Simulation summary

We ran harmonic transition-state theory on optB88-vdW//rev-vdW-DF2 on the reaction CHCHC* → CHC* + CH* on Si-terminated TiSi(210) (axes b < c < a) (remark: the same calculation in rev-vdW-DF2 missed its lab check on barriers) and found that its base-10 logarithm of the forward reaction rate constant in s⁻¹ at 200 °C is -0.8, its base-10 logarithm of the forward reaction rate constant in s⁻¹ at 300 °C is 1.7, its base-10 logarithm of the forward reaction rate constant in s⁻¹ at 400 °C is 3.4 and its log10 of the backward rate constant in site⁻¹ s⁻¹ at 300 °C and unit coverages is 6.0.

We ran harmonic transition-state theory on optB88-vdW//rev-vdW-DF2 on the reaction MoOF* → MoO* + F* on Mo(111) (remark: the same calculation in rev-vdW-DF2 missed its lab check on barriers) and found that its base-10 logarithm of the forward reaction rate constant in s⁻¹ at 200 °C is 8.8, its base-10 logarithm of the forward reaction rate constant in s⁻¹ at 300 °C is 9.5, its base-10 logarithm of the forward reaction rate constant in s⁻¹ at 400 °C is 10.1 and its log10 of the backward rate constant in site⁻¹ s⁻¹ at 300 °C and unit coverages is 10.9.

When the reaction NbH2Cp2* → NbHCp2* + H* on Si-terminated NbSi2(10-12) is calculated with harmonic transition-state theory on r2SCAN+rVV10//rev-vdW-DF2 (remark: the same calculation in rev-vdW-DF2 missed its lab check on barriers), the base-10 logarithm of the forward reaction rate constant in s⁻¹ at 200 °C is 8.5, the base-10 logarithm of the forward reaction rate constant in s⁻¹ at 300 °C is 9.4, the base-10 logarithm of the forward reaction rate constant in s⁻¹ at 400 °C is 10.0 and the log10 of the backward rate constant in site⁻¹ s⁻¹ at 300 °C and unit coverages is 9.0.

We ran harmonic transition-state theory on RPBE//rev-vdW-DF2 on the reaction acac* → CH3C(O)CHC(CH2)O* + H* on Rh(211) (acac: acetylacetonate) and found that its base-10 logarithm of the forward reaction rate constant in s⁻¹ at 200 °C is 4.9, its base-10 logarithm of the forward reaction rate constant in s⁻¹ at 300 °C is 6.2, its base-10 logarithm of the forward reaction rate constant in s⁻¹ at 400 °C is 7.1 and its log10 of the backward rate constant in site⁻¹ s⁻¹ at 300 °C and unit coverages is 6.4.

When loss of one H atom from adsorbed SiH$_{2}$OCH$_{3}$ to the surface, forming SiHOCH$_{3}$* and H*, on Si-terminated TaSi$_{2}$(10$\bar{1}$2) is calculated with harmonic transition-state theory on rev-vdW-DF2 (remark: this method missed its lab check on barriers; the surface itself rearranges), the base-10 logarithm of the forward reaction rate constant in s⁻¹ at 200 °C is 10.2, the base-10 logarithm of the forward reaction rate constant in s⁻¹ at 300 °C is 10.7, the base-10 logarithm of the forward reaction rate constant in s⁻¹ at 400 °C is 11.1 and the log10 of the backward rate constant in site⁻¹ s⁻¹ at 300 °C and unit coverages is 8.9.

We ran harmonic transition-state theory on optB88-vdW//rev-vdW-DF2 on loss of one Br atom from adsorbed AlH(CH$_{3}$)Br to the surface, forming AlH(CH$_{3}$)* and Br*, on Al-terminated Al$_{3}$Ti(110) (remark: the same calculation in rev-vdW-DF2 missed its lab check on barriers) and found that its base-10 logarithm of the forward reaction rate constant in s⁻¹ at 200 °C is 11.3, its base-10 logarithm of the forward reaction rate constant in s⁻¹ at 300 °C is 11.5, its base-10 logarithm of the forward reaction rate constant in s⁻¹ at 400 °C is 11.7, its log10 of the backward rate constant in site⁻¹ s⁻¹ at 300 °C and unit coverages is 12.6 and its log10 γ at 300 °C, γ = reaction probability per gas-surface collision is 0.0.

We ran harmonic transition-state theory on r2SCAN+rVV10//rev-vdW-DF2 on NH$_{2}$NH* → NH$_{2}$N* + H* on Ru(10$\bar{1}$1) (remark: the same calculation in rev-vdW-DF2 missed its lab check on barriers) and found that its base-10 logarithm of the forward reaction rate constant in s⁻¹ at 200 °C is 1.5, its base-10 logarithm of the forward reaction rate constant in s⁻¹ at 300 °C is 3.7, its base-10 logarithm of the forward reaction rate constant in s⁻¹ at 400 °C is 5.3 and its log10 of the backward rate constant in site⁻¹ s⁻¹ at 300 °C and unit coverages is -0.2.

When the reaction SiBrI* → SiI* + Br* on Si-terminated C54-TiSi2(111) is calculated with harmonic transition-state theory on RPBE//rev-vdW-DF2 (remark: the saddle has no imaginary mode on a rigid slab), the base-10 logarithm of the forward reaction rate constant in s⁻¹ at 200 °C is 5.7, the base-10 logarithm of the forward reaction rate constant in s⁻¹ at 300 °C is 6.8, the base-10 logarithm of the forward reaction rate constant in s⁻¹ at 400 °C is 7.7 and the log10 of the backward rate constant in site⁻¹ s⁻¹ at 300 °C and unit coverages is 7.3.

We ran harmonic transition-state theory on RPBE//rev-vdW-DF2 on CNH* dissociation to CN* + H* on the (110) face of the γ phase of TiAl, Al-terminated and found that its base-10 logarithm of the forward reaction rate constant in s⁻¹ at 200 °C is 4.6, its base-10 logarithm of the forward reaction rate constant in s⁻¹ at 300 °C is 6.1, its base-10 logarithm of the forward reaction rate constant in s⁻¹ at 400 °C is 7.2 and its log10 of the backward rate constant in site⁻¹ s⁻¹ at 300 °C and unit coverages is 3.1.

When F loss from adsorbed Mo(NH$_{2}$)F$_{5}$ to give Mo(NH$_{2}$)F$_{4}$* and F* on β-Mo$_{2}$N(001) with Mo/N termination is calculated with harmonic transition-state theory on RPBE//rev-vdW-DF2, the base-10 logarithm of the forward reaction rate constant in s⁻¹ at 200 °C is 5.0, the base-10 logarithm of the forward reaction rate constant in s⁻¹ at 300 °C is 6.3, the base-10 logarithm of the forward reaction rate constant in s⁻¹ at 400 °C is 7.1 and the log10 of the backward rate constant in site⁻¹ s⁻¹ at 300 °C and unit coverages is -11.5.

We ran harmonic transition-state theory on r2SCAN+rVV10//rev-vdW-DF2 on I abstraction from adsorbed SiI$_{2}$OC(CH$_{3}$)(CHC(CH$_{3}$)(O)), giving SiIOC(CH$_{3}$)(CHC(CH$_{3}$)(O))* + I*, on Si-terminated NiSi$_{2}$(111) (remark: the same calculation in rev-vdW-DF2 missed its lab check on barriers) and found that its base-10 logarithm of the forward reaction rate constant in s⁻¹ at 200 °C is 6.5, its base-10 logarithm of the forward reaction rate constant in s⁻¹ at 300 °C is 7.6, its base-10 logarithm of the forward reaction rate constant in s⁻¹ at 400 °C is 8.4 and its log10 of the backward rate constant in site⁻¹ s⁻¹ at 300 °C and unit coverages is 4.9.

We ran harmonic transition-state theory on optB88-vdW//rev-vdW-DF2 on the reaction C6H6* → CHCHCHCHCHCH* on Ni(111) (remark: the same calculation in rev-vdW-DF2 missed its lab check on barriers) and found that its base-10 logarithm of the forward reaction rate constant in s⁻¹ at 200 °C is 0.8, its base-10 logarithm of the forward reaction rate constant in s⁻¹ at 300 °C is 3.0, its base-10 logarithm of the forward reaction rate constant in s⁻¹ at 400 °C is 4.5, its log10 k$_{b}$(300 °C) in s⁻¹, backward reaction is 10.9 and its log10 γ at 300 °C, γ = reaction probability per gas-surface collision is -0.2.

We ran harmonic transition-state theory on rev-vdW-DF2 on the surface reaction SiClF$_{3}$_ads → SiF$_{3}$_ads + Cl_ads on tetragonal MoSi$_{2}$(110) terminated by both Mo and Si atoms (remark: this method missed its lab check on barriers) and found that its base-10 logarithm of the forward reaction rate constant in s⁻¹ at 200 °C is 8.6, its base-10 logarithm of the forward reaction rate constant in s⁻¹ at 300 °C is 9.2, its base-10 logarithm of the forward reaction rate constant in s⁻¹ at 400 °C is 9.7, its log10 of the backward rate constant in site⁻¹ s⁻¹ at 300 °C and unit coverages is -1.9 and its log10 γ at 300 °C, γ = reaction probability per gas-surface collision is -3.0.

When the decomposition of adsorbed cyclo[C(CH$_{2}$CH$_{3}$)(SiI$_{2}$)CHCHCHCH] to surface-bound ethylcyclopentadienyl and SiI$_{2}$ on the silicon-terminated (011) face of IrSi (lattice constants b < a < c) is calculated with harmonic transition-state theory on rev-vdW-DF2 (remark: this method missed its lab check on barriers; a lower path, on which other bonds change too, may exist), the base-10 logarithm of the forward reaction rate constant in s⁻¹ at 200 °C is 3.5, the base-10 logarithm of the forward reaction rate constant in s⁻¹ at 300 °C is 5.3, the base-10 logarithm of the forward reaction rate constant in s⁻¹ at 400 °C is 6.6 and the log10 of the backward rate constant in site⁻¹ s⁻¹ at 300 °C and unit coverages is 5.3.

We ran harmonic transition-state theory on RPBE//rev-vdW-DF2 on the fragmentation of adsorbed Ta(CH$_{3}$O)$_{3}$ into Ta(CH$_{3}$O)$_{2}$ and CH$_{3}$O adspecies on Al-terminated Al$_{3}$Ta(110) and found that its base-10 logarithm of the forward reaction rate constant in s⁻¹ at 200 °C is 6.7, its base-10 logarithm of the forward reaction rate constant in s⁻¹ at 300 °C is 7.9, its base-10 logarithm of the forward reaction rate constant in s⁻¹ at 400 °C is 8.7 and its log10 of the backward rate constant in site⁻¹ s⁻¹ at 300 °C and unit coverages is 7.3.

When N$_{2}$H$_{4}$* → NH$_{2}$NH* + H* on Ir(111) at a MeCp precoverage of 1.9 nm⁻² (surface cell area 1.61 nm²) is calculated with harmonic transition-state theory on r2SCAN+rVV10//rev-vdW-DF2 (remark: the same calculation in rev-vdW-DF2 missed its lab check on clean surfaces' barriers), the base-10 logarithm of the forward reaction rate constant in s⁻¹ at 200 °C is 5.7, the base-10 logarithm of the forward reaction rate constant in s⁻¹ at 300 °C is 6.8, the base-10 logarithm of the forward reaction rate constant in s⁻¹ at 400 °C is 7.5 and the log10 of the backward rate constant in site⁻¹ s⁻¹ at 300 °C and unit coverages is 4.1.

When CH$_{3}$CCH$_{2}$* → CH$_{2}$CCH$_{2}$* + H* on Cu(111) is calculated with harmonic transition-state theory on RPBE//rev-vdW-DF2, the base-10 logarithm of the forward reaction rate constant in s⁻¹ at 200 °C is 1.7, the base-10 logarithm of the forward reaction rate constant in s⁻¹ at 300 °C is 3.6, the base-10 logarithm of the forward reaction rate constant in s⁻¹ at 400 °C is 4.9 and the log10 of the backward rate constant in site⁻¹ s⁻¹ at 300 °C and unit coverages is 8.5.

When decomposition of adsorbed Co(CO)$_{2}$(NO) to adsorbed Co(CO)$_{2}$ and adsorbed NO on Co/Si-terminated CoSi$_{2}$(110) is calculated with harmonic transition-state theory on RPBE//rev-vdW-DF2, the base-10 logarithm of the forward reaction rate constant in s⁻¹ at 200 °C is 8.4, the base-10 logarithm of the forward reaction rate constant in s⁻¹ at 300 °C is 9.2, the base-10 logarithm of the forward reaction rate constant in s⁻¹ at 400 °C is 9.8 and the log10 of the backward rate constant in site⁻¹ s⁻¹ at 300 °C and unit coverages is 6.2.

We ran harmonic transition-state theory on rev-vdW-DF2 on the Langmuir–Hinshelwood step NH$_{2}$* + O* → NH* + OH* on the Si termination of RhSi(011) (structure type MnP, lattice constants b < a < c) (remark: this method missed its lab check on barriers) and found that its log10(k$_{f}$/s⁻¹) at 200 °C, per site at unit coverages is 10.9, its log10(k$_{f}$/s⁻¹) at 300 °C, per site at unit coverages is 11.3, its log10(k$_{f}$/s⁻¹) at 400 °C, per site at unit coverages is 11.5 and its log10 of the backward rate constant in site⁻¹ s⁻¹ at 300 °C and unit coverages is 13.1.

We ran harmonic transition-state theory on r2SCAN+rVV10//rev-vdW-DF2 on the formation of Ti(NH)* and HN(CH$_{3}$)$_{2}$* from Ti(HN(CH$_{3}$)$_{2}$)(NH)* on TiN(100) terminated by both N and Ti atoms (remark: the same calculation in rev-vdW-DF2 missed its lab check on barriers) and found that its base-10 logarithm of the forward reaction rate constant in s⁻¹ at 200 °C is 2.8, its base-10 logarithm of the forward reaction rate constant in s⁻¹ at 300 °C is 4.5, its base-10 logarithm of the forward reaction rate constant in s⁻¹ at 400 °C is 5.7 and its log10 of the backward rate constant in site⁻¹ s⁻¹ at 300 °C and unit coverages is 8.7.

We ran harmonic transition-state theory on RPBE//rev-vdW-DF2 on the ring-opening step cyclo[CCCHCHCH]* → CCHCHCHC* on Al/Ni-terminated NiAl(110) and found that its base-10 logarithm of the forward reaction rate constant in s⁻¹ at 200 °C is 5.2, its base-10 logarithm of the forward reaction rate constant in s⁻¹ at 300 °C is 6.6, its base-10 logarithm of the forward reaction rate constant in s⁻¹ at 400 °C is 7.5 and its log10 k$_{b}$(300 °C) in s⁻¹, backward reaction is 6.2.

When CH$_{3}$C(CH$_{2}$)NH$_{2}$* → CH$_{3}$C(CH)NH$_{2}$* + H* on Co(0001) is calculated with harmonic transition-state theory on optB88-vdW//rev-vdW-DF2 (remark: the same calculation in rev-vdW-DF2 missed its lab check on barriers), the base-10 logarithm of the forward reaction rate constant in s⁻¹ at 200 °C is 9.5, the base-10 logarithm of the forward reaction rate constant in s⁻¹ at 300 °C is 10.1, the base-10 logarithm of the forward reaction rate constant in s⁻¹ at 400 °C is 10.6, the log10 of the backward rate constant in site⁻¹ s⁻¹ at 300 °C and unit coverages is 8.0 and the log10 γ at 300 °C, γ = reaction probability per gas-surface collision is 0.0.

We ran harmonic transition-state theory on rev-vdW-DF2 on the W(OH)Cl$_{4}$* + H* -> WCl$_{4}$* + H$_{2}$O* step on the Si-terminated tetragonal WSi$_{2}$(112) slab (remark: this method missed its lab check on barriers; the surface itself rearranges; a lower path, on which other bonds change too, may exist; a much lower path may exist; only an estimate, as no saddle converged; a reactant or product has no intact minimum; further bonds break past the saddle) and found that its log10(k$_{f}$/s⁻¹) at 200 °C, per site at unit coverages is -16.5, its log10(k$_{f}$/s⁻¹) at 300 °C, per site at unit coverages is -11.3 and its log10(k$_{f}$/s⁻¹) at 400 °C, per site at unit coverages is -7.7.

When decomposition of adsorbed SiFCH$_{3}$ to adsorbed CH$_{3}$ and adsorbed SiF on Co/Si-terminated CoSi(100) is calculated with harmonic transition-state theory on rev-vdW-DF2 (remark: this method missed its lab check on barriers), the base-10 logarithm of the forward reaction rate constant in s⁻¹ at 200 °C is 2.4, the base-10 logarithm of the forward reaction rate constant in s⁻¹ at 300 °C is 4.0, the base-10 logarithm of the forward reaction rate constant in s⁻¹ at 400 °C is 5.1 and the log10 of the backward rate constant in site⁻¹ s⁻¹ at 300 °C and unit coverages is 8.3.

When the reaction AlHCl2* → AlCl2* + H* on W(110) is calculated with harmonic transition-state theory on RPBE//rev-vdW-DF2, the base-10 logarithm of the forward reaction rate constant in s⁻¹ at 200 °C is 9.9, the base-10 logarithm of the forward reaction rate constant in s⁻¹ at 300 °C is 10.4, the base-10 logarithm of the forward reaction rate constant in s⁻¹ at 400 °C is 10.8 and the log10 γ at 300 °C, γ = reaction probability per gas-surface collision is 0.0.

We ran harmonic transition-state theory on r2SCAN+rVV10//rev-vdW-DF2 on the elementary step cyclo[CH$_{2}$CH$_{2}$CHCHCH$_{2}$CHCHCH]* → cyclo[CCH$_{2}$CH$_{2}$CHCHCHCH$_{2}$CH]* + H* on the Al/Ir-terminated IrAl(110) surface (remark: the same calculation in rev-vdW-DF2 missed its lab check on barriers) and found that its base-10 logarithm of the forward reaction rate constant in s⁻¹ at 200 °C is 10.5, its base-10 logarithm of the forward reaction rate constant in s⁻¹ at 300 °C is 10.9, its base-10 logarithm of the forward reaction rate constant in s⁻¹ at 400 °C is 11.2 and its log10 of the backward rate constant in site⁻¹ s⁻¹ at 300 °C and unit coverages is 6.3.

We ran harmonic transition-state theory on RPBE//rev-vdW-DF2 on the reaction Ni(PF3)* → Ni* + PF3* on Ni-terminated δ-Ni2Si(100) (axes b < a < c) and found that its base-10 logarithm of the forward reaction rate constant in s⁻¹ at 200 °C is 4.4, its base-10 logarithm of the forward reaction rate constant in s⁻¹ at 300 °C is 5.8, its base-10 logarithm of the forward reaction rate constant in s⁻¹ at 400 °C is 6.9 and its log10 of the backward rate constant in site⁻¹ s⁻¹ at 300 °C and unit coverages is 5.9.

When the reaction CO2* → CO* + O* on Al/Sc-terminated Al3Sc(111) is calculated with harmonic transition-state theory on RPBE//rev-vdW-DF2, the base-10 logarithm of the forward reaction rate constant in s⁻¹ at 200 °C is 13.0, the base-10 logarithm of the forward reaction rate constant in s⁻¹ at 300 °C is 13.1, the base-10 logarithm of the forward reaction rate constant in s⁻¹ at 400 °C is 13.1, the log10 of the backward rate constant in site⁻¹ s⁻¹ at 300 °C and unit coverages is -3.1 and the log10 γ at 300 °C, γ = reaction probability per gas-surface collision is -2.2.